Computed values

Cu_4/β-Si3N4(10-10), NH2 density 4.5 nm⁻², NH density 4.5 nm⁻², lowest flat-lying form by r2SCAN+rVV10 (remark: may include a change of the surface itself) => shortest Cu-Cu distance within the cluster 2.34 Å, shortest distance to a surface N atom 2.05 Å, net Bader charge on the cluster -0.06 e, net Hirshfeld spin moment on the cluster 0.0 μB, adhesion energy against the free cluster frozen in this shape (positive if bound) 3.49 eV
a 3-atom Cu cluster on α-cristobalite SiO2(101) with 4.9 Cl per nm², lowest heaped or upright form by r2SCAN+rVV10 => shortest Cu-Cu distance within the cluster 2.25 Å, shortest distance to a surface Cl atom 2.25 Å, net Bader charge on the cluster 0.05 e, net Hirshfeld spin moment on the cluster 0.7 μB, adhesion energy against the free cluster frozen in this shape (positive if bound) 1.29 eV
Cu_5 cluster on TiN(111) with F at 100% of the next-layer N sites, lowest flat-lying form by r2SCAN+rVV10 (remark: an idealized termination; the flat form isn't level) => shortest Cu-Cu distance within the cluster 2.30 Å, shortest distance to a surface F atom 2.16 Å, net Bader charge on the cluster 0.42 e, net Hirshfeld spin moment on the cluster 0.6 μB, adhesion energy against the free cluster frozen in this shape (positive if bound) 0.87 eV